Formula & Case & Functional & Remark & Result \\
\hline
gaseous [ZnF2]2 & name: zinc difluoride dimer & ωB97X-D3(BJ) & - & zero-point vibrational energy (ZPVE) 0.233 eV; ω_min (harmonic) 54 1/cm; highest harmonic vibrational frequency 678 1/cm \\
gaseous WF(NH2) & name: amidofluorotungsten & ωB97X-D3(BJ) & a ground state's spin is unsure & zero-point vibrational energy (ZPVE) 0.707 eV; ω_min (harmonic) 133 1/cm; highest harmonic vibrational frequency 3684 1/cm \\
gaseous Rh(dmae) & name: (2-dimethylaminoethoxo)rhodium & ωB97X-D3(BJ) & a ground state's spin is unsure & zero-point vibrational energy (ZPVE) 3.963 eV \\
gaseous SiH4 & name: silane & ωB97X-D3(BJ) & - & zero-point vibrational energy (ZPVE) 0.857 eV; ω_min (harmonic) 932 1/cm; highest harmonic vibrational frequency 2265 1/cm \\
gaseous OsO2F2 & name: difluorodioxoosmium & ωB97X-D3(BJ) & - & zero-point vibrational energy (ZPVE) 0.296 eV; ω_min (harmonic) 119 1/cm; highest harmonic vibrational frequency 1116 1/cm \\
gaseous Mo(NMe2)⁻ & quintet, anion of: (dimethylamido)molybdenum & ωB97X-D3(BJ) & - & zero-point vibrational energy (ZPVE) 2.169 eV \\
gaseous CoCl2(OH2)⁺ & quintet, cation of: aquadichlorocobalt & ωB97X-D3(BJ) & - & zero-point vibrational energy (ZPVE) 0.749 eV; ω_min (harmonic) 52 1/cm; highest harmonic vibrational frequency 3849 1/cm \\
gaseous TaH2Cl2⁺ & singlet, cation of: dichlorodihydridotantalum & ωB97X-D3(BJ) & - & zero-point vibrational energy (ZPVE) 0.455 eV; ω_min (harmonic) 109 1/cm; highest harmonic vibrational frequency 2037 1/cm \\
gaseous TeCl(NMe2)⁺ & doublet, cation of: chloro(dimethylamido)tellurium & ωB97X-D3(BJ) & - & zero-point vibrational energy (ZPVE) 2.270 eV \\
gaseous InMe3(SMe2) & name: (dimethyl sulfide)trimethylindium & ωB97X-D3(BJ) & - & zero-point vibrational energy (ZPVE) 5.015 eV \\
gaseous CH2NHMe & name: methylaminomethyl radical & ωB97X-D3(BJ) & - & zero-point vibrational energy (ZPVE) 2.154 eV \\
gaseous SnF4(NH3)⁺ & doublet, in loosely held pieces, cation of: amminetetrafluorotin & ωB97X-D3(BJ) & - & zero-point vibrational energy (ZPVE) 1.154 eV \\
gaseous Zr(OtBu)2 & name: bis(tert-butoxo)zirconium & ωB97X-D3(BJ) & - & zero-point vibrational energy (ZPVE) 6.865 eV \\
gaseous SnMe3(SMe)⁻ & doublet, anion of: (methanethiolato)trimethyltin & ωB97X-D3(BJ) & the ion is at best metastable & zero-point vibrational energy (ZPVE) 3.918 eV \\
gaseous InMe2F & name: fluorodimethylindium & ωB97X-D3(BJ) & - & zero-point vibrational energy (ZPVE) 1.991 eV \\
gaseous NbCl4(SMe) & name: tetrachloro(methanethiolato)niobium & ωB97X-D3(BJ) & - & zero-point vibrational energy (ZPVE) 1.242 eV \\
gaseous OsH4⁺ & doublet, cation of: osmium tetrahydride & ωB97X-D3(BJ) & - & zero-point vibrational energy (ZPVE) 0.760 eV; ω_min (harmonic) 262 1/cm; highest harmonic vibrational frequency 2421 1/cm \\
gaseous Ru(C2H4)(CO)3⁻ & doublet, anion of: tricarbonyl(ethylene)ruthenium & ωB97X-D3(BJ) & - & zero-point vibrational energy (ZPVE) 2.099 eV \\
gaseous AlMe2(StBu)⁺ & doublet, cation of: (tert-butanethiolato)dimethylaluminium & ωB97X-D3(BJ) & - & zero-point vibrational energy (ZPVE) 5.327 eV \\
gaseous SiH3Br⁺ & doublet, cation of: bromosilane & ωB97X-D3(BJ) & - & zero-point vibrational energy (ZPVE) 0.671 eV; ω_min (harmonic) 250 1/cm; highest harmonic vibrational frequency 2356 1/cm \\
gaseous Se(SiH3)2⁻ & doublet, anion of: bis(silyl)selenium & ωB97X-D3(BJ) & the ion is at best metastable & zero-point vibrational energy (ZPVE) 1.306 eV \\
gaseous TiF3(OH)⁻ & doublet, anion of: trifluoro(hydroxo)titanium & ωB97X-D3(BJ) & - & zero-point vibrational energy (ZPVE) 0.486 eV; ω_min (harmonic) 116 1/cm; highest harmonic vibrational frequency 3879 1/cm \\
gaseous MoOCl(OEt)⁻ & doublet, anion of: chloro(ethoxo)oxomolybdenum & ωB97X-D3(BJ) & - & zero-point vibrational energy (ZPVE) 2.002 eV \\
gaseous TeHPh⁺ & doublet, cation of: hydrido(phenyl)tellurium & ωB97X-D3(BJ) & - & zero-point vibrational energy (ZPVE) 2.677 eV \\
gaseous SiF3I⁻ & doublet, anion of: trifluoroiodosilane & ωB97X-D3(BJ) & - & zero-point vibrational energy (ZPVE) 0.231 eV; ω_min (harmonic) 104 1/cm; highest harmonic vibrational frequency 831 1/cm \\
gaseous GeHF2 & name: difluorogermyl radical & ωB97X-D3(BJ) & - & zero-point vibrational energy (ZPVE) 0.307 eV \\
gaseous SiHMe2Cl⁺ & doublet, cation of: chlorodimethylsilane & ωB97X-D3(BJ) & - & zero-point vibrational energy (ZPVE) 2.217 eV \\
gaseous Te(iPr)2⁺ & doublet, cation of: diisopropyltellurium & ωB97X-D3(BJ) & - & zero-point vibrational energy (ZPVE) 5.128 eV \\
gaseous RhMeF2⁺ & quartet, cation of: difluoro(methyl)rhodium & ωB97X-D3(BJ) & - & zero-point vibrational energy (ZPVE) 1.098 eV; ω_min (harmonic) 80 1/cm; highest harmonic vibrational frequency 3228 1/cm \\
gaseous GeMe2Et & name: ethyldimethylgermanium & ωB97X-D3(BJ) & - & zero-point vibrational energy (ZPVE) 3.768 eV \\
gaseous Ta(NtBu)(NEtMe)3⁻ & doublet, anion of: (tert-butylimido)tris(ethylmethylamido)tantalum (TBTEMT) & ωB97X-D3(BJ) & the ion is at best metastable & zero-point vibrational energy (ZPVE) 12.381 eV \\
gaseous GaHF⁺ & singlet, cation of: fluorohydridogallium & ωB97X-D3(BJ) & - & zero-point vibrational energy (ZPVE) 0.249 eV \\